Computed values

formula; space group; measured; functional; Slack-model lattice thermal conductivity κL at room temperature [W/m·K]
chalcopyrite SnMgAs2; -; -; Slack's formula on r2SCAN's elastic constants; 3.3
CdAg2SiTe4; I-42m; -; Slack's formula on r2SCAN+rVV10's elastic constants; 0.7
MgAl2O4 spinel; Fd-3m; thermal conductivity = 15 W/(m K) (ceramic); Slack's formula on r2SCAN's elastic constants; 17.8
InZn2PN4; Pmn2_1; -; Slack's formula on r2SCAN's elastic constants; 9.5
perovskite samarium scandate; -; -; Slack's formula on r2SCAN's elastic constants; 8.62
kesterite SnFeAg2S4; -; -; Slack's formula on r2SCAN's elastic constants; 0.8
Sc2GeTe4; C2/m; -; Slack's formula on r2SCAN+rVV10's elastic constants; 4.47
Cr2O5P; Pnma; -; Slack's formula on r2SCAN+U's elastic constants; 5.9